First-principles data

orthorhombic BaTiO2(O2) in #33
functional: HSE06
computed smallest direct band-gap energy Eg,dir: 5.17 eV
computed band gap with SOC: 5.13 eV

Li4Sr4Sb3As in Pm
functional: HSE06
computed smallest direct band-gap energy Eg,dir: 1.33 eV
computed band gap with SOC: 1.17 eV